First-principles data

When the 60 Ga atoms in amorphous GaZnO_x (Ga/Zn = 5/1) (melt-quench model no. 7, without defects) is calculated with DFT (r2SCAN) (remark: not checked against measurements; a learned potential made the glass), the initial-state ΔBE(Ga 1s), avg. of the 41 atoms bonded to 4 O vs. avg. of all Ga is 0.01 eV, the initial-state ΔBE(Ga 1s), avg. of the 16 atoms bonded to 5 O vs. avg. of all Ga is 0.06 eV and the initial-state ΔBE(Ga 1s), avg. of the 3 atoms bonded to 6 O vs. avg. of all Ga is -0.41 eV.